Computed values

Formula & Symmetry & Case & Functional & Shear modulus [GPa] & Young's modulus [GPa] & lab value \\
\hline
tetragonal Mn$_{15}$O$_{16}$ & I4$_1$/amd, tetragonal & - & r2SCAN+U & 64 & 169 & - \\
monoclinic Sr$_5$CuO$_3$(O$_2$)$_3$ & P2/m, monoclinic & - & r2SCAN+U+rVV10 & 43 & 111 & - \\
orthorhombic TiVB$_3$ & Cmcm, orthorhombic & - & PBEsol & 259 & 591 & - \\
η-AlF$_3$ & - & - & r2SCAN & 62 & 149 & - \\
tetragonal GdBiO$_3$ & P4$_2$/m, tetragonal & - & r2SCAN & 29 & 78 & - \\
orthorhombic PbCd$_2$S$_3$ & Pmn2$_1$, orthorhombic & - & r2SCAN+rVV10 & 17 & 46 & - \\
triclinic Na$_3$LiWO$_5$ & P$\bar{1}$, triclinic & - & r2SCAN & 47 & 114 & - \\
Mo5N9 & P-6m2 & - & r2SCAN & 212 & 529 & - \\
monoclinic Mg$_3$NiV$_4$P$_{16}$O$_{48}$ & P2, monoclinic & - & r2SCAN+U & 45 & 112 & - \\
tetragonal Mn$_9$Al & P4/m, tetragonal & - & r2SCAN & 61 & 146 & - \\
tetragonal RhPd$_2$Al$_2$Bi & P4/nmm, tetragonal & - & PBEsol & 50 & 129 & - \\
tetragonal YAu$_4$ & I4/m, tetragonal & - & r2SCAN & 28 & 77 & - \\
hexagonal AcInO$_3$ & P6$_3$cm, hexagonal & - & r2SCAN & 46 & 124 & - \\
trigonal B$_3$AsP$_2$ & P3m1, trigonal & - & r2SCAN & 161 & 361 & - \\
La10Os7Ir3Si10 & P21 & - & r2SCAN & 33 & 90 & - \\
orthorhombic Nd$_2$Ir$_2$O$_7$ & Imm2, orthorhombic & - & r2SCAN & 68 & 181 & - \\
tetragonal Y$_{10}$Pt$_5$Sb & P4/nbm, tetragonal & - & r2SCAN & 17 & 47 & - \\
Li2Mg2Hg3Al2S9 & P1 & - & r2SCAN+rVV10 & 19 & 51 & - \\
tetragonal K$_4$Zn$_3$H$_2$F$_8$ & I4/mmm, tetragonal & - & r2SCAN & 24 & 62 & - \\
tetragonal NiTe & P4/nmm, tetragonal & - & PBEsol & 29 & 73 & - \\
Sc2Al2C3 & R-3m & - & r2SCAN & 127 & 302 & - \\
monoclinic Bi$_9$AuNb$_4$W$_4$O$_{36}$ & Pm, monoclinic & - & r2SCAN & 49 & 120 & - \\
monoclinic AgMo$_6$Te$_6$ & C2/m, monoclinic & - & r2SCAN+rVV10 & 18 & 46 & - \\
Ba7Sr6Hg(O2)14 & P-1 & - & r2SCAN & 34 & 88 & - \\
trigonal Ni$_2$ReTe$_6$ & P$\bar{3}$1m, trigonal & - & LDA & 26 & 68 & - \\
RbKCuVSe4 & P2/c & - & r2SCAN+rVV10 & 15 & 36 & - \\
hexagonal LaRhSn & P$\bar{6}$2m, hexagonal & - & r2SCAN & 33 & 90 & - \\
cubic Ca$_{15}$GeSe$_6$S$_{10}$ & Im$\bar{3}$m, cubic & - & r2SCAN+rVV10 & 41 & 101 & - \\
orthorhombic Zr$_3$CTe & Cmcm, orthorhombic & - & r2SCAN & 72 & 183 & - \\
tetragonal Mg$_3$Cu$_2$ & P4$_2$/mnm, tetragonal & - & r2SCAN & 40 & 100 & - \\
orthorhombic CuAl$_3$ & Pmm2, orthorhombic & spin-restricted & r2SCAN & 15.2 & 43.4 & - \\
andradite garnet Ca$_3$Fe$_2$Si$_3$O$_{12}$ & - & - & r2SCAN+U+rVV10 & 89 & 226 & shear modulus = 90 GPa (andradite garnet) \\